Crystal  Symmetry  Method  Remark  Result
P6₃/mmc Zr(101̄1)/Fm3̄m SnF₃(100) stack  -  r²SCAN+rVV10  -  shortest distance across 2.08 Å; interface dipole -1.36 eV
R-3m Sb(0001) on Im-3m W(111), fit 2  -  r²SCAN+rVV10  -  work of separation 2.92 J/m²; shortest distance across 2.78 Å; contact potential 0.302 eV
Ni₈SiP₂  P3̄, trigonal  r2SCAN  -  mass that the first step takes up as Mg 2.4 %
Pm-3m SrTl(110) on P-3m1 CaZn2P2(10-11)  -  r²SCAN+rVV10  this method failed a lab check: work of separation  work of separation 0.821 J/m²